Relaxed structures from a DFT study of HCHO adsorbed on Rh(111) precovered with 3.0 PF3 per nm²

They can include metastable forms and reference structures, such as a clean host or a free molecule. Learned potentials proposed many of the starting structures, and made any amorphous part.

A slab (CF9H2OP3Rh64), relaxed in rev-vdW-DF2 with the first 32 atoms held:
80
Lattice="10.7803 0 0 -5.3901 9.336 0 0 0 22.5" pbc="T T F"
Rh 0 1.556 6
Rh 2.695 1.556 6
Rh 5.39 1.556 6
Rh 8.085 1.556 6
Rh -1.347 3.89 6
Rh 1.347 3.89 6
Rh 4.043 3.89 6
Rh 6.738 3.89 6
Rh -2.695 6.224 6
Rh 0 6.224 6
Rh 2.695 6.224 6
Rh 5.39 6.224 6
Rh -4.043 8.558 6
Rh -1.348 8.558 6
Rh 1.348 8.558 6
Rh 4.043 8.558 6
Rh 1.347 0.778 8.2
Rh 4.043 0.778 8.2
Rh 6.738 0.778 8.2
Rh 9.433 0.778 8.2
Rh 0 3.112 8.2
Rh 2.695 3.112 8.2
Rh 5.39 3.112 8.2
Rh 8.085 3.112 8.2
Rh -1.347 5.446 8.2
Rh 1.347 5.446 8.2
Rh 4.043 5.446 8.2
Rh 6.738 5.446 8.2
Rh -2.695 7.78 8.2
Rh 0 7.78 8.2
Rh 2.695 7.78 8.2
Rh 5.39 7.78 8.2
Rh 5.387 0 10.356
Rh 8.081 0.007 10.377
Rh 10.776 0.003 10.355
Rh 1.339 2.339 10.373
Rh 4.041 2.336 10.366
Rh 6.733 2.341 10.381
Rh 9.424 2.338 10.381
Rh 0.01 4.662 10.414
Rh 2.691 4.671 10.351
Rh 5.372 4.66 10.41
Rh 8.082 4.671 10.363
Rh -1.353 6.997 10.375
Rh 1.342 7 10.376
Rh 4.038 7.003 10.378
Rh 6.733 6.995 10.374
Rh -2.699 9.328 10.355
Rh -0.01 1.557 12.523
Rh 5.38 1.554 12.522
Rh -1.355 3.9 12.527
Rh 6.724 3.898 12.531
Rh -2.706 6.232 12.528
Rh 2.681 6.279 12.512
Rh -4.045 8.588 12.518
Rh -1.367 8.588 12.522
Rh 1.333 8.578 12.517
Rh 4.043 8.575 12.523
Rh 2.691 1.533 12.606
Rh 1.362 3.913 12.584
Rh 4.013 3.912 12.584
Rh 8.077 1.57 12.713
Rh -0.019 6.249 12.71
Rh 5.392 6.245 12.701
O 2.696 3.68 14.251
C 2.686 2.32 14.53
P 8.043 1.553 14.846
P -0.089 6.315 14.846
P 5.385 6.266 14.839
H 1.76 2.009 15.041
H 3.607 1.996 15.045
F 8.749 0.379 15.631
F 6.661 1.512 15.612
F 8.686 2.753 15.646
F 5.99 5.039 15.628
F 4.013 6.357 15.609
F -1.418 6.757 15.578
F 0.903 7.263 15.626
F 6.142 7.411 15.617
F 0.175 5.001 15.675

A slab (CF9H2OP3Rh64), relaxed in rev-vdW-DF2 with the first 32 atoms held:
80
Lattice="10.7803 0 0 -5.3901 9.336 0 0 0 22.5" pbc="T T F"
Rh 0 1.556 6
Rh 2.695 1.556 6
Rh 5.39 1.556 6
Rh 8.085 1.556 6
Rh -1.347 3.89 6
Rh 1.347 3.89 6
Rh 4.043 3.89 6
Rh 6.738 3.89 6
Rh -2.695 6.224 6
Rh 0 6.224 6
Rh 2.695 6.224 6
Rh 5.39 6.224 6
Rh -4.043 8.558 6
Rh -1.348 8.558 6
Rh 1.348 8.558 6
Rh 4.043 8.558 6
Rh 1.347 0.778 8.2
Rh 4.043 0.778 8.2
Rh 6.738 0.778 8.2
Rh 9.433 0.778 8.2
Rh 0 3.112 8.2
Rh 2.695 3.112 8.2
Rh 5.39 3.112 8.2
Rh 8.085 3.112 8.2
Rh -1.347 5.446 8.2
Rh 1.347 5.446 8.2
Rh 4.043 5.446 8.2
Rh 6.738 5.446 8.2
Rh -2.695 7.78 8.2
Rh 0 7.78 8.2
Rh 2.695 7.78 8.2
Rh 5.39 7.78 8.2
Rh -0.006 0.018 10.412
Rh 5.388 0.007 10.377
Rh 8.089 0.004 10.361
Rh 1.352 2.338 10.353
Rh 4.04 2.333 10.377
Rh 6.726 2.332 10.371
Rh 9.425 2.341 10.369
Rh -0.008 4.666 10.368
Rh 2.673 4.666 10.421
Rh 5.382 4.678 10.359
Rh 8.072 4.672 10.353
Rh -1.345 7.008 10.36
Rh 1.345 6.997 10.379
Rh 4.032 7.004 10.375
Rh 6.723 7.015 10.374
Rh -2.707 9.334 10.374
Rh 2.724 1.542 12.512
Rh 8.081 1.552 12.516
Rh 4.056 3.897 12.526
Rh 6.742 3.907 12.516
Rh -2.686 6.208 12.517
Rh -0.023 6.244 12.526
Rh 5.399 6.214 12.522
Rh -1.339 8.546 12.521
Rh 1.349 8.558 12.523
Rh 4.026 8.577 12.527
Rh 0.017 1.572 12.577
Rh -1.38 3.909 12.612
Rh 1.35 3.85 12.578
Rh 5.401 1.561 12.706
Rh 2.691 6.224 12.712
Rh -4.036 8.545 12.704
O 0.464 2.812 14.255
C -0.716 3.484 14.533
P 5.434 1.581 14.841
P 2.726 6.295 14.848
P -4.065 8.571 14.841
H -1.457 2.837 15.031
H -0.54 4.44 15.053
F 5.176 0.246 15.641
F 2.149 0.334 15.617
F 6.753 2.019 15.596
F 4.43 2.504 15.633
F 4.055 5.926 15.616
F -3.552 7.314 15.647
F 2.416 7.648 15.602
F 5.347 8.767 15.605
F 1.749 5.375 15.68

A slab (CF9H2OP3Rh64), relaxed in rev-vdW-DF2 with the first 32 atoms held:
80
Lattice="10.7803 0 0 -5.3901 9.336 0 0 0 22.5" pbc="T T F"
Rh 0 1.556 6
Rh 2.695 1.556 6
Rh 5.39 1.556 6
Rh 8.085 1.556 6
Rh -1.347 3.89 6
Rh 1.347 3.89 6
Rh 4.043 3.89 6
Rh 6.738 3.89 6
Rh -2.695 6.224 6
Rh 0 6.224 6
Rh 2.695 6.224 6
Rh 5.39 6.224 6
Rh -4.043 8.558 6
Rh -1.348 8.558 6
Rh 1.348 8.558 6
Rh 4.043 8.558 6
Rh 1.347 0.778 8.2
Rh 4.043 0.778 8.2
Rh 6.738 0.778 8.2
Rh 9.433 0.778 8.2
Rh 0 3.112 8.2
Rh 2.695 3.112 8.2
Rh 5.39 3.112 8.2
Rh 8.085 3.112 8.2
Rh -1.347 5.446 8.2
Rh 1.347 5.446 8.2
Rh 4.043 5.446 8.2
Rh 6.738 5.446 8.2
Rh -2.695 7.78 8.2
Rh 0 7.78 8.2
Rh 2.695 7.78 8.2
Rh 5.39 7.78 8.2
Rh 2.687 -0.001 10.4
Rh 8.089 0.003 10.373
Rh 1.341 2.334 10.38
Rh 4.036 2.331 10.369
Rh 6.735 2.332 10.37
Rh 9.427 2.329 10.383
Rh -2.698 4.673 10.358
Rh -0.008 4.669 10.375
Rh 2.686 4.668 10.355
Rh 5.388 4.663 10.365
Rh -4.031 7 10.359
Rh -1.352 7.007 10.382
Rh 1.336 7.001 10.38
Rh 4.044 7.001 10.387
Rh -5.375 9.328 10.382
Rh -0.011 9.332 10.355
Rh -0.019 1.577 12.524
Rh 5.38 1.558 12.525
Rh -1.367 3.892 12.523
Rh 1.339 3.9 12.527
Rh 4.034 3.907 12.516
Rh 6.718 3.879 12.505
Rh 2.694 6.226 12.523
Rh -1.336 8.573 12.52
Rh 1.337 8.56 12.52
Rh 4.015 8.562 12.525
Rh -2.736 6.211 12.635
Rh 5.381 6.223 12.6
Rh -4.062 8.596 12.586
Rh 2.696 1.579 12.705
Rh 8.067 1.558 12.705
Rh -0.017 6.222 12.694
H 5.574 6.237 14.318
C 6.785 6.653 14.299
O -3.929 7.951 14.523
P 7.971 1.584 14.837
P 2.765 1.716 14.841
P -0.018 6.156 14.83
H 7.191 6.002 15.101
F 3.238 3.062 15.523
F 7.191 0.445 15.603
F 3.7 0.738 15.646
F 7.309 2.818 15.576
F -0.676 4.926 15.579
F 1.351 6.164 15.614
F -0.737 7.296 15.648
F 1.449 1.509 15.675
F 9.302 1.531 15.678

A slab (CF9H2OP3Rh64), relaxed in rev-vdW-DF2 with the first 32 atoms held:
80
Lattice="10.7803 0 0 -5.3901 9.336 0 0 0 22.5" pbc="T T F"
Rh 0 1.556 6
Rh 2.695 1.556 6
Rh 5.39 1.556 6
Rh 8.085 1.556 6
Rh -1.347 3.89 6
Rh 1.347 3.89 6
Rh 4.043 3.89 6
Rh 6.738 3.89 6
Rh -2.695 6.224 6
Rh 0 6.224 6
Rh 2.695 6.224 6
Rh 5.39 6.224 6
Rh -4.043 8.558 6
Rh -1.348 8.558 6
Rh 1.348 8.558 6
Rh 4.043 8.558 6
Rh 1.347 0.778 8.2
Rh 4.043 0.778 8.2
Rh 6.738 0.778 8.2
Rh 9.433 0.778 8.2
Rh 0 3.112 8.2
Rh 2.695 3.112 8.2
Rh 5.39 3.112 8.2
Rh 8.085 3.112 8.2
Rh -1.347 5.446 8.2
Rh 1.347 5.446 8.2
Rh 4.043 5.446 8.2
Rh 6.738 5.446 8.2
Rh -2.695 7.78 8.2
Rh 0 7.78 8.2
Rh 2.695 7.78 8.2
Rh 5.39 7.78 8.2
Rh 0.002 0.006 10.359
Rh 5.379 0.001 10.376
Rh 8.071 0.012 10.372
Rh 1.345 2.34 10.377
Rh 4.047 2.338 10.362
Rh 9.419 2.331 10.376
Rh 6.732 2.351 10.415
Rh -2.69 4.671 10.353
Rh -0.002 4.665 10.378
Rh 2.684 4.664 10.371
Rh 5.383 4.676 10.37
Rh -1.371 6.998 10.419
Rh 1.339 7.011 10.359
Rh 4.029 7.005 10.352
Rh 6.73 7 10.367
Rh -2.698 9.332 10.378
Rh 0.009 1.545 12.52
Rh 2.7 1.554 12.524
Rh 5.376 1.576 12.529
Rh -1.321 3.873 12.514
Rh 4.04 3.885 12.518
Rh 0.015 6.227 12.525
Rh 2.7 6.24 12.514
Rh 1.352 8.545 12.521
Rh 4.051 8.543 12.517
Rh -4.069 8.579 12.521
Rh 6.759 3.909 12.574
Rh -2.692 6.187 12.581
Rh 5.356 6.245 12.612
Rh 8.089 1.541 12.712
Rh 1.359 3.892 12.704
Rh -1.352 8.557 12.705
O 7.21 5.165 14.253
C 6.023 5.825 14.534
P 8.067 1.433 14.848
P 1.392 3.905 14.84
P -1.367 8.588 14.84
H 5.291 5.168 15.032
H 6.189 6.781 15.057
F 7.677 0.076 15.56
F 4.545 0.524 15.618
F 1.662 2.563 15.626
F 0.119 4.373 15.643
F 2.454 4.8 15.596
F -0.546 7.503 15.638
F -2.734 8.425 15.619
F 9.396 1.709 15.655
F 7.118 2.38 15.675

A slab (CF9H2OP3Rh64), relaxed in rev-vdW-DF2 with the first 32 atoms held:
80
Lattice="10.7803 0 0 -5.3901 9.336 0 0 0 22.5" pbc="T T F"
Rh 0 1.556 6
Rh 2.695 1.556 6
Rh 5.39 1.556 6
Rh 8.085 1.556 6
Rh -1.347 3.89 6
Rh 1.347 3.89 6
Rh 4.043 3.89 6
Rh 6.738 3.89 6
Rh -2.695 6.224 6
Rh 0 6.224 6
Rh 2.695 6.224 6
Rh 5.39 6.224 6
Rh -4.043 8.558 6
Rh -1.348 8.558 6
Rh 1.348 8.558 6
Rh 4.043 8.558 6
Rh 1.347 0.778 8.2
Rh 4.043 0.778 8.2
Rh 6.738 0.778 8.2
Rh 9.433 0.778 8.2
Rh 0 3.112 8.2
Rh 2.695 3.112 8.2
Rh 5.39 3.112 8.2
Rh 8.085 3.112 8.2
Rh -1.347 5.446 8.2
Rh 1.347 5.446 8.2
Rh 4.043 5.446 8.2
Rh 6.738 5.446 8.2
Rh -2.695 7.78 8.2
Rh 0 7.78 8.2
Rh 2.695 7.78 8.2
Rh 5.39 7.78 8.2
Rh 5.382 0.02 10.42
Rh 8.076 0.001 10.377
Rh 10.776 0.001 10.376
Rh -1.352 2.34 10.376
Rh 1.343 2.335 10.355
Rh 4.038 2.336 10.371
Rh 6.737 2.335 10.351
Rh -0.014 4.674 10.376
Rh 2.68 4.676 10.355
Rh 5.385 4.671 10.369
Rh 8.062 4.665 10.417
Rh -4.043 7.006 10.38
Rh -1.353 7.005 10.36
Rh 1.336 7.01 10.376
Rh 4.038 7.005 10.354
Rh -2.699 9.335 10.382
Rh 8.121 1.533 12.51
Rh 0.006 1.56 12.521
Rh 2.676 1.565 12.524
Rh 1.364 3.892 12.519
Rh -2.704 6.224 12.53
Rh -0.01 6.227 12.524
Rh 2.703 6.209 12.52
Rh 5.371 6.235 12.518
Rh -1.35 8.566 12.531
Rh 4.044 8.551 12.522
Rh 5.412 1.576 12.579
Rh 4.009 3.909 12.61
Rh 6.731 3.866 12.582
Rh -1.332 3.892 12.703
Rh 1.353 8.542 12.71
Rh -4.038 8.555 12.709
O 5.873 2.848 14.255
C 4.693 3.523 14.534
P -1.336 3.887 14.841
P 1.365 8.467 14.847
P -4.079 8.55 14.843
H 3.959 2.879 15.047
H 4.873 4.483 15.046
F 0.652 0.42 15.622
F 8.846 2.648 15.611
F 0.028 3.987 15.627
F -2.112 5.018 15.623
F 1.095 7.095 15.583
F 5.966 7.381 15.612
F -2.721 8.503 15.647
F 2.676 8.868 15.631
F 5.739 0.01 15.67
